First-principles data

[DFT-r2SCAN] La2Pd2Au3 in C2/m, neutral missing Pd atom, 28 atoms per supercell: average outward displacement of the defect's nearest neighbors = -0.044 Å, maximum host-atom displacement Δr_max = 0.135 Å
[rVV10] Ge4SeTe2S in Cm: heat of formation = -0.2 eV per atom
[HSEsol] MgSc2B6 in P6/mmm, (10-10) surface, 18.6 Å thick: N(E) within ~0.2 eV of E_F = 0.158 states/eV per atom
[rVV10] HfNbSn2S8 in Pm, nanosheet, thickness 1 layer: energy of cleavage = 0.4 J m-2
[DFT-HSE06] Pd12AgSn3 in P4/mmm, substitutional In impurity at the Sn site (site 1 of 2), 1 out of 6: N(E) within ~0.4 eV of E_F = 0.468 states/eV per atom
[DFT-r2SCAN] Rh4Zn3Sb in I4/mmm, substitutional Cd impurity at the Sb site, 1 out of 4: lattice parameter a = 4.319 Å, c-axis length = 12.09 Å, ⟨d_NN⟩ (dopant site, 8-fold coordination) = 2.702 Å, change in cell volume per atom = -0.167 %
[MACE-MPA-0 (machine-learned potential)] Cu2Pt3Ag4 in Imm2: volume per atom = 16 Å³/atom
[DFT-r2SCAN] CsGdTe4 in P4/nbm: maximum local spin moment = 6.798 μ_B
[DD-RSH-CAM] FrIBrCl in R3m, neutral interstitial F atom, 32 atoms per supercell: calculated widest band gap in the vicinity of the Fermi level = 3.725 eV, calculated electronic gap between occupied and empty levels = 3.725 eV, net spin magnetic moment per cell = 1 μ_B, maximum local spin moment = 0.348 μ_B
[DFT-r2SCAN] Pt4Ag5 in I4/mmm, (110) surface, 12.0 Å thick: nearest-neighbor distance averaged over all atoms = 2.780 Å, distance between the top and bottom atomic planes of the slab = 10.42 Å, shortest nearest-neighbor distance = 2.709 Å
[DFT-HSE06] Hf3Zn2In, thin film exposing the (101) face, ~12 Å thick ({301} of the parent tetragonal lattice): vacuum work function = 4.0 eV
[DFT-r2SCAN] Na2TlPS4 in I-42m, neutral missing Na atom, 32-atom supercell, referenced to the pure elements: formation energy E_f = 3.3 eV
[DFT-PBEsol] CaIrAl6 in P4/mmm: N(E) within ~0.4 eV of E_F = 0.369 states/eV per atom
[DFT-PBEsol] Hf3ZrTi4Mn4Ru4 in P-43m: transverse sound velocity v_t of the polycrystalline aggregate = 2.880 km s⁻¹, Debye temperature from elastic wave velocities = 391.4 K
[BEEF-vdW] Nb2CuZn3 in P63/mmc, neutral missing Nb atom, 36-atom supercell, referenced to the pure elements (remark: doubtful: it includes the strain energy of another functional's geometry): formation energy E_f = 2.1 eV
[DFT-r2SCAN] Hf2ZrRhAu2Al3 in Amm2: lattice parameter a = 4.104 Å, b-axis lattice constant = 11.67 Å, c-axis length = 6.695 Å, mass density = 10.63 g cm⁻³, nearest-neighbor distance averaged over all atoms = 2.651 Å, shortest nearest-neighbor distance = 2.590 Å